Simulation summary

r2SCAN+rVV10 predicts that LiAgF$_6$ [#148] has a volume of 11.4 Å³/atom. DFT-r2SCAN gives Ga$_2$TeS$_2$ [#109] a formation energy of -0.69 eV/atom. r2SCAN+rVV10 gives the (010) surface of RbBaInTe$_3$ [#63] a surface energy of 0.20 J/m2. DFT-PBEsol predicts that Pt/ZnS(2 ML)/GaP(110) has a work of separation of 1.06 J/m² and a pinning slope S of 0.23. HSE (33% exact exchange) defect energies in mass action gives sodium-doped SnS containing 30 mol% SnSe, with a dopant concentration of 10^18.4 cm⁻³, grown at 300 °C and anion share 1 (remark: in holes, at the solubility limit) a log10 of the doping limit per cm³ of 18.94. DFT-r2SCAN predicts that Ti$_2$WAl$_2$C$_4$ [#187] has a net magnetic moment of 0.00 μB/atom. DFT-PBE gives the (112) surface of MoPt2-type VPt$_2$ a surface energy of 2.25 J/m2. DFT-HSE06 gives layered LiRhO$_2$ [#166] a calculated band gap of 3.38 eV. DFT-r2SCAN predicts that Na2UP2 [P-3m1] has a formation energy of -0.81 eV/atom. DFT-r2SCAN predicts that Y$_2$Ru$_2$Al [#127] has a net magnetic moment of 0.00 μB/atom. r2SCAN+rVV10 predicts that the (0001) surface of CaSn$_2$Cl$_6$ [#166] has a surface energy of 0.09 J/m2. band alignment in G0W0 (on r2SCAN's bands) gives the (110) surface of zinc blende BeTe an ionisation energy by G0W0 of 6.41 eV and an electron affinity by G0W0 at the most stable face of 3.18 eV.